{"formula": "Mg in fcc Rh: grain-boundary diffusion, Σ9 (221)[1-10] symmetric tilt", "xc": "PBEsol", "remark": "the same calculation in r2SCAN missed its lab check", "[1-10] diffusion activation energy, migration plus any defect formation [eV]": 2.14, "[11-4] diffusion activation energy, migration plus any defect formation [eV]": 2.69, "change in diffusion activation energy from bulk to boundary (direction of lowest activation energy) [eV]": -1.78, "Q_gb,min − Q_bulk + E_seg [eV]": -1.95}